Calculated properties

| formula | symmetry | case | theory | remark | result |
|---|---|---|---|---|---|
| single O2 molecule in an interstitial position in amorphous 1:1 Ga-Zn oxide | - | site: beside a void, species at charge 0: triplet O2, metal bonds: none for one O and Zn at 2.39 Å for the other, Fermi level: CBM, reference: O2 gas | HSE06 (relaxed in HSE06) | a learned potential made the glass; not checked against measurements, and a related check on crystals missed; without dispersion; one site in one model | formation energy (charge 0) 1.50 eV; formation energy (charge -1) 0.51 eV; formation energy (charge -2) -0.71 eV |
| bare W(110) | - | reaction Ru(EtCp)2 → C14H17Ru* + H* (by C-H scission; Ru(EtCp)2 = bis(ethylcyclopentadienyl)ruthenium) at a full inhibitor layer of acetylacetone (enol) (bound by Hacac → C5H7O2* + ½ H2; 2.7 per nm²), less one molecule per cell,, 1.48 nm² cell, gas at 10 Pa | transition-state theory on optB88-vdW//r2SCAN+rVV10 | not checked against measurements; a spectator ligand has slipped on or left its metal; with estimated vibrations | Arrhenius activation energy of the reaction from the adsorbed state (250 °C) 0.59 eV; log10 of the rate constant of the reaction from the adsorbed state in s⁻¹ (250 °C) 7.4; log10 of the reverse rate constant in s⁻¹ (250 °C) 5.1; log10 of the reaction probability per collision (250 °C) 0.0 |
| RuBr3 | P6_3/mcm | - | rev-vdW-DF2 | has imaginary modes; open d shells are described poorly without a U | highest phonon frequency, without LO-TO splitting 251 cm-1; zero-point energy 0.027 eV/atom; vibrational entropy at 298 K per mole of formula units 154.3 J/(mol K) |
| gas-phase dissociative electron attachment e⁻ + AlMe(OH)2 → Al(OH)2⁻ + CH3 | - | - | B2GP-PLYP-D3(BJ)//ωB97X-D3(BJ) | not checked against measurements | thermochemical threshold energy at 0 K 2.19 eV |
| a-InGaZnO4 at a low density of 5.24 g/cm³ | - | O atom (neighbours Ga at 1.85 Å (which has 4 O), Zn at 1.98 Å (4 O), Zn at 2.00 Å (4 O), Zn at 2.29 Å (4 O); 2.15 Å from the defect) at an O vacancy (charge +2; the missing O was bonded to 1 Ga and 2 Zn; nearest metals Zn at 1.9 Å, Zn at 2.0 Å, Ga at 2.2 Å, Zn at 3.3 Å and Ga at 3.5 Å) | LAK on r2SCAN geometries | such values missed their lab check; a learned potential made the glass | quadrupole coupling C_Q of ¹⁷O -3.05 MHz; field-gradient asymmetry η 0.64 |
| gas-phase oxidative addition Mo(CH2CHCH2)Cp(CO) + HI → MoH(CH2CHCH2)CpI(CO) | - | - | ωB97M-V//ωB97X-D3(BJ) | this method missed its lab check on transition metals' reaction enthalpies | reaction enthalpy at 298 K -130.6 kJ/mol; Gibbs energy of reaction at 100 °C and 1 bar -70.7 kJ/mol; Gibbs energy of reaction at 200 °C and 1 bar -54.5 kJ/mol; Gibbs energy of reaction at 300 °C and 1 bar -38.2 kJ/mol; Gibbs energy of reaction at 400 °C and 1 bar -22.0 kJ/mol |
| C15 Pt2Na | - | r2SCAN-relaxed structure | LAK | - | ballistic conductance per area (across the (001) plane) 0.576 ×10¹⁵ S/m²; ballistic conductance per area (across the (110) plane) 0.572 ×10¹⁵ S/m²; ballistic conductance per area (across the (111) plane) 0.526 ×10¹⁵ S/m² |
| 180-degree domain wall lying in (010) in ferroelectric Pca21 ZrO2 | - | with the tetragonal pattern reversed and the polar layers shifted by half a cell, strained across the polar axis by 0% along a and +3% along b | HSE06 on r2SCAN+rVV10 geometries | not checked against measurements; the cell's two walls differ | wall energy 265.1 mJ/m²; barrier for the whole wall to move one step (with oxygen staying in its cation tetrahedron) 209.9 mJ/m² |
| cubic zinc-blende GaN with 4.17% of the cations substituted by Gd | - | σ = 0, single SQS configuration, Ga46Gd2N48 | DFT-LDA | not checked against measurements | lattice constant a 4.489 Å |
| intermediate in the gas-phase ligand-exchange reaction NbBr5 + BH3 → NbHBr4 + BH2Br | - | singlet, both breaking and forming bonds present | r2SCAN-D4//ωB97X-D3(BJ) | not checked against measurements | enthalpy at 298 K relative to the separated reactants -79.1 kJ/mol |
| third intermediate in the aqueous cleavage of the Si-O bond of SiF3-OPO(OH)2 (a cluster model of phosphosilicate glass) by F⁻ | - | 3 further explicit waters, etchant at 1 mol/L, associative path; at this point: adduct | ωB97M-V/SMD//B3LYP-D4 | - | Si-O Wiberg bond order (bond to the leaving group) 0.44; intrinsic atomic orbital charge on the central Si 1.96 e; intrinsic atomic orbital charge on the leaving O -0.96 e |
| bare (10-10) face of GaN | - | C atom (in C5H7O2; bonded to H and 2 C) of reacted acetylacetone (enol) (split into C5H7O2 (on Ga) and H (on N)), adsorbate coverage of 1.01 per nm² | r2SCAN ΔSCF on r2SCAN+rVV10 geometries | its lab check passed, but had no case like this; other products may be lower | core-level C 1s binding energy (from the vacuum level of the adsorbate-free surface, calibrated to one measured line) 289.22 eV |
| elementary step cyclo[C(CH2CH3)(SiI3)CHCHCHCH]_ads → cyclo[C(CH2CH3)(SiI2)CHCHCHCH]_ads + I_ads at the Si-terminated NiSi2(111) surface | - | - | rev-vdW-DF2 | the barrier may be too low, as DFT didn't follow the whole path | Si-I distance in the transition state (breaking bond) 3.38 Å; magnitude of the transition state's imaginary frequency (rigid slab) 21 cm-1; net Bader charge on the adsorbate in the transition state -1.42 e; zero-point correction to the forward barrier -0.04 eV |
| amorphous In2O3 | - | O atom (neighbours In at 2.10 Å (which has 4 O), In at 2.14 Å (6 O), In at 2.17 Å (5 O), In at 2.52 Å (6 O); 2.51 Å from the defect) at an O vacancy holding one H (charge 0; as H on metal; the missing O was bonded to 3 In; nearest metals In at 1.6 Å, In at 2.1 Å, In at 2.4 Å, In at 3.1 Å and In at 3.8 Å) | r2SCAN meta-GGA | not checked against measurements; a learned potential made the glass; this form is never the stable one in HSE06 | isotropic ¹⁷O hyperfine coupling -63.4 MHz; principal ¹⁷O hyperfine value (smallest in size) -52.6 MHz; principal ¹⁷O hyperfine value (middle in size) -52.8 MHz; principal ¹⁷O hyperfine value (largest in size) -84.8 MHz |
| the gas-phase reaction In(NMe2)3 → In(NMe2)2 + NMe2 | - | - | CCSD(T)//PBE0-D3(BJ) | not checked against measurements; the program warned about an electronic state | bond dissociation enthalpy at 298 K 234.0 kJ/mol |
| wz-Al0.75Sc0.25N with Zr and compensating vacancies on 12.5% and 4.17% of the cation lattice sites, respectively | - | σ = 0, single SQS configuration, Al28Sc12Zr6N48 | HSE06 hybrid DFT | the same calculation in r2SCAN+rVV10 missed its lab check | electromechanical coupling kt² 23.3 % |